Calculated properties

At the optB88-vdW level, Zn4Cu3Pt (Pmma) shows a density of states within about 0.4 eV of the Fermi energy of 0.287 states/eV per atom.

According to M06-SX, Al5Sb3Te3 (Pm) has a calculated widest band gap in the vicinity of the Fermi level of 1.677 eV and a calculated energy separation between the highest filled and lowest empty states of 1.677 eV.

At the PBEsol level, the point defect V_Hf^{0} in a sheet of TaZrHfSe6 (36-atom cell) shows a density of states within about 0.4 eV of the Fermi energy of 0.216 states/eV per atom.

According to HISS, the point defect C_i^{0} in NbZr3HfN5 (I4mm) (50-atom cell) (remark: doubtful: the cells may differ in a second way, such as a distortion that only some of them made, so their differences needn't come from the stated change) has a density of states within about 0.4 eV of the Fermi energy of 0.214 states/eV per atom.

At the r2SCAN+D3(BJ) level, a freestanding sheet of PtVSe3Te (Pm) (1 layer) shows an average distance from each atom to its closest neighbor of 2.484 angstrom, a thickness d from the bottommost to the topmost atom of 3.315 angstrom, an a-axis length of 3.650 angstrom and a unit-cell parameter b of 6.013 angstrom.

According to SG4, the InPtZr (110) surface (F-43m) (4.5 Å film) has a calculated VBM–CBM gap of 0.00 eV.

According to MS1, the MnMo2V6 (001) surface (C2/m) (6.3 Å film) has a density of states within about 0.2 eV of the Fermi energy of 1.067 states/eV per atom.

At the PBEsol level, NiCu3 (R-3m) shows a cell volume per atom of 11.0 Å3/atom.

According to r²SCAN, the Pd4SiP (110) surface (I4_1/amd) (4.0 Å film) has a surface energy γ of 1.09 J/m2.

According to PBEsol+D3(BJ), the Zn2MgSSe2 (100) surface (Imm2) (9.9 Å film) has a CBM depth below vacuum of 3.74 eV.

At the r²SCAN level, the VTiO4 (010) surface (Imm2) (5.6 Å film) shows a magnetic moment per atom of 0.17 μ_B/atom.

According to SevenNet-0 (machine-learned potential), ordered In0.5Ga0.5Bi (C2/m) has a lowest zone-center optical phonon frequency (negative if imaginary) of 19.99 1/cm.

According to PBEsol, the Hg4CdSeTe4 (100) surface (Imm2) (9.1 Å film) has a calculated VBM–CBM gap of 0.60 eV.

At the TASK level, a film with its surfaces parallel to the (100) planes of AgAuPd (about 9 Å thick (on the ordered crystal's own axes)) shows an E_vac − EF of 4.45 eV.

According to GW (G0W0@r2SCAN), a freestanding sheet of Sc2O2ClBr (Pmm2) (2 layers) has a calculated smallest direct gap of 6.763 eV.

At the HSE06 level, the point defect V_S^{0} (site 6 of 7) in Zn4Cd2MgS7 (Cm) (28-atom cell) shows an average outward breathing displacement of the defect's nearest neighbours of -0.209 angstrom and a maximum host-atom displacement of 0.582 angstrom.

At the PBEsol level, a (0001) film of Mn3Fe (about 12 Å thick ({0001} on the underlying hexagonal axes), with Ni for the outermost Fe) shows a density of states within about 0.2 eV of the Fermi energy of 1.336 states/eV per atom.

According to HSE06, CoZrSi (Cmcm) has a calculated VBM–CBM gap of 0.00 eV.

According to optB88-vdW, a film with its surfaces parallel to the (110) planes of PtIrGe4 (about 8 Å thick) has a calculated VBM–CBM gap of 0.00 eV.

According to r2SCAN+rVV10, the CrV (111) surface (Fd-3m) (10.0 Å film) has an E_vac − EF of 4.19 eV.

At the r2SCAN+rVV10 level, PbBi2Te3Se (Pm) shows a cell volume per atom of 33.5 Å3/atom.

At the TASK level, the point defect N_O (site 1 of 4) in ZnSn2MgO4 (Pm) (1 in 16) shows a total magnetization of the cell of 0.997 μB and a largest atomic spin magnetic moment of 0.259 μB.

At the MS-PBEl level, the point defect V_Ca^{0} (4-fold site) in Ga3Cu8Ca3 (P-1) (28-atom cell, from the pure elements) (remark: doubtful: it includes the strain energy of another functional's geometry) shows a ΔEf of 2.57 eV.

According to PBEsol, KCl2 (P-1) (remark: doubtful) has an electron effective mass m* of 1.18 m_e.

At the PBEsol level, NiPtAg3Fe5 (Pmm2) shows a mean interatomic distance between silver and its 12 nearest neighbouring atoms of 2.693 angstrom.

According to r2SCAN+rVV10, Rb substituting for Sr (6-fold site) in Sr2MoO5 (C2/m) (1 in 8) has a total magnetization of the cell of 1 μB and a largest atomic spin magnetic moment of 0.481 μB.

At the SOGGA level, the point defect Cu_Ag (12-fold site) in Ag5Pt5Sr2 (Pmmm) (1 in 10) (remark: doubtful: it includes the strain energy of another functional's geometry) shows a ΔE_sub of -0.05 eV.

At the SOGGA level, Ni substituting for Co (14-fold site) in Co5Al6 (C2/m) (1 in 15) shows a density of states within about 0.4 eV of the Fermi energy of 0.467 states/eV per atom.

At the BEEF-vdW level, Pd7Ti3 (C2/m) (remark: doubtful: it includes the strain energy of another functional's geometry) shows a ΔHf of -0.55 eV/atom.

According to r2SCAN+D3(BJ), the point defect H_i^{0} in ThNAt (P4/nmm) (24-atom cell) has a maximum host-atom displacement of 0.026 angstrom.

At the HSE06 level, AuCu2Pt2Ba (Cccm) shows a ΔHf of -0.40 eV/atom.

According to WC, the ZnSc3Mg (110) surface (Cmcm) (9.1 Å film) has a density of states within about 0.2 eV of the Fermi energy of 1.346 states/eV per atom.